Calculated properties

PBEsol gives the (110) surface of ScVSi4 (F222) (8.3 Å film) a calculated energy band gap of 0.00 eV.

PET-OMAD-S (machine-learned potential) predicts that a (010)-oriented WMo surface (Cmmm, orthorhombic) (slab thickness = 13.5 Å) has an E_surf of 3.24 J/m^2.

HSE06@PBE gives a (11-20)-oriented LiNbO3-type zinc metagermanate surface (R3c, rhombohedral) (slab thickness = 10.2 Å) an E_vac − E_VBM of 8.40 eV.

PBEsol gives a (001)-oriented rocksalt silver monochloride surface (Fm-3m, cubic) (slab thickness = 5.5 Å) an E_vac − E_VBM of 5.82 eV. Experiment gives AgCl (Fm-3m) an ionisation energy of 6 eV (photoemission threshold).